| Crystal | Space group | System | Theory | Remark | Result |
|---|---|---|---|---|---|
| model SiOCH: methylated a-SiO2, 2.8 Si-CH3 nm⁻², 1.4 OH nm⁻² | - | reaction Ru(tmm)(CO)3 → Ru(tmm)(CO)2* + CO (Ru(tmm)(CO)3 = tricarbonyl(trimethylenemethane)ruthenium) at a full inhibitor layer of octylphosphonic acid (bound by OctPO3H2 + OH* → PC8H18O3* + H2O; 0.7 per nm²), 10 Pa gas pressure, 1.45 nm² cell | transition-state theory on HSE06-D3(BJ)//r2SCAN+rVV10 | not checked against measurements; a spectator ligand has slipped on or left its metal; from a constrained structure, not a true saddle; one patch of a glass that a learned potential made; the constraint may raise the top; the slab may have a lower form; the true top may be higher; with estimated vibrations | log10 of the rate constant of the reaction from the adsorbed state in s⁻¹ (250 °C) -10.6 |
| amorphous mixed oxide of indium, gallium and zinc in the atomic proportions 2:1:3 | - | O vacancy holding one H (charge 0; as H on metal; the missing O was bonded to 2 In and 2 Zn; nearest metals Zn at 1.9 Å, In at 2.0 Å, Zn at 2.0 Å, In at 2.5 Å and In at 3.5 Å) | HSE06 on r2SCAN geometries | not checked against measurements; a learned potential made the glass; it may ionize in a larger cell; this form is never the stable one in HSE06 | standard deviation of the whole ESR pattern from In, Ga and H hyperfine splittings 563.8 mT; standard deviation of the whole ESR pattern from In, Ga and H hyperfine splittings (without the nucleus that adds most) 17.1 mT; participation ratio of the spin (as a share of a cell of about 160 atoms) 0.030 |
| amorphous mixed oxide of indium, gallium and zinc in the atomic proportions 1:1:2 | - | Ga atom (bonded to 4 O; 3.71 Å from the defect) at an O vacancy holding one H (charge -1; as H on metal; the missing O was bonded to 1 In, 1 Ga and 2 Zn; nearest metals Zn at 2.1 Å, In at 2.3 Å, Zn at 2.3 Å, Ga at 2.5 Å and Ga at 3.4 Å) | r²SCAN | such values missed their lab check; a learned potential made the glass; metals trap two of the electrons, and in HSE06 such forms are almost never as stable as charge +1; includes a lasting rearrangement of the glass | quadrupole coupling C_Q of ⁷¹Ga 8.3 MHz; field-gradient asymmetry η 0.68 |
| layer of F adatoms on the N-terminated ε-TaN(10-11) surface | - | slab cell with a surface area of 1.12 nm² | rev-vdW-DF2 | not checked against measurements; the surface itself rearranges; at best metastable in rev-vdW-DF2; lies above a mixture of thinner and denser layers in rev-vdW-DF2; may be far too high, as forms that rebuild the surface were set aside | mean formation energy per adsorbate (18.8 per nm², against F2(g)) -3.55 eV |
| amorphous InGaZnO4 of low density (5.24 g/cm³) | - | H atom (of a hydroxyl; nearest O at 1.006 and 1.62 Å; its O has In at 2.12 Å (which has 4 O), In at 2.41 Å (6 O), In at 2.58 Å (5 O)) at an O vacancy holding two H (charge +2; as one H on metal and a hydroxyl; the missing O was bonded to 2 Ga and 1 Zn; nearest metals Ga at 1.9 Å, Ga at 1.9 Å, Zn at 2.6 Å, In at 3.6 Å and Ga at 3.8 Å) | HSE06 on r2SCAN geometries | such values missed their lab check, which had only other elements; a learned potential made the glass | quadrupole coupling C_Q of ²H 0.181 MHz; field-gradient asymmetry η 0.02 |
| stepped Cu(100) surface with a single Ti adatom at a close-packed step | - | - | transition-state theory on r2SCAN+rVV10 | this method missed its lab check on barriers | rate per path of hopping on the terrace (25 °C) 830000 s⁻¹; rate per path of hopping on the terrace (100 °C) 1.8e+07 s⁻¹; rate per path of hopping on the terrace (250 °C) 5.8e+08 s⁻¹; rate per path of hopping on the terrace (400 °C) 4e+09 s⁻¹ |
| MeNH2 adsorbed on Si(100)-(2×1), with one H on each dimer atom | - | adsorbed as the whole molecule, 0.85 per square nanometre | r2SCAN+rVV10 | - | deformation energy of the surface 0.01 eV; deformation energy of the adsorbate 0.00 eV; interaction energy of the deformed adsorbate and surface -0.30 eV; nonlocal dispersion term of the adsorption energy -0.13 eV |
| single Mn-for-Ru substitution in the uppermost atomic plane of Ru(0001) | - | - | BEEF-vdW on rescaled rev-vdW-DF2 geometries | the same calculation in rev-vdW-DF2 missed its lab check on pure metals | substitution energy (Mn taken from a free Mn atom, Ru returned to solid Ru) -3.60 eV; segregation energy (from the like site 4.2 Å deep, negative if this site is favored) -0.31 eV |
| bare rutile SnO2(110) | - | ordered monolayer of the thiol C12H26S (R-SH → RS* + H*, R = dodecyl, H* on a surface anion), 3.11 molecules per nm², 2 per cell | r2SCAN+rVV10 on rev-vdW-DF2 geometries | not checked against measurements; sensitive to the slab's thickness | reaction energy per molecule (from the uncoated surface and the gas, negative if favourable) -2.95 eV |
| hydroxylated monoclinic ZrO2(001), with 7.5 bridging OH per nm² | - | surface O atom (bonded to 3 Zr; 1.8 Å below the surface's top heavy atom; one of 4 alike) | PBEsol ΔSCF on r2SCAN+rVV10 geometries | its lab check passed, but had no case like this | core-level O 1s binding energy (from the vacuum level, calibrated to one measured line) 535.05 eV; core-level O 1s binding-energy shift (relative to the substrate's own line) -0.08 eV |
| Mo2C | Pbcn, orthorhombic | - | optB88-vdW//rev-vdW-DF2 | not checked against measurements | harmonic free energy of formation at 200 °C -0.169 eV/atom; harmonic free energy of formation at 300 °C -0.171 eV/atom; harmonic free energy of formation at 400 °C -0.172 eV/atom |
| monoclinic HfO2 | P21/c, monoclinic | ruthenium at an interstitial site (Ru_i), spin state with total moment 2 μB for defect charge +2 and 1 μB for defect charge +1 | HSE | the spin is unsure; such energies were too low in their lab check | vertical emission energy if radiative (electron capture at charge +2) 2.15 eV; vertical photoionization energy (electron release from charge +1) 3.88 eV |